r2SCAN gives RuSc3Si3 in Pnma, #62 a dω/dP of the highest-frequency Γ-point mode of 5.74 cm⁻¹ per GPa, a mode Grüneisen parameter of the highest-frequency zone-center phonon of 1.79, a pressure derivative of the highest Raman-active phonon frequency of 5.91 cm⁻¹ per GPa, a minimum Grüneisen parameter of zone-center modes above 50 cm⁻¹ of 0.81, a bulk modulus K under hydrostatic loading of 127 GPa and a maximum zone-center phonon frequency without the nonanalytic correction of 406 cm⁻¹.
r²SCAN, against HSE06's band edges gives Ge-site Fe in SnBe2GeP4 in I-4, #82 a defect donor level below the conduction band edge of 1.57 eV, an acceptor level above the VBM of 0.52 eV and a depth ΔE of the deepest defect level from the closer of E_c and E_v of 0.52 eV.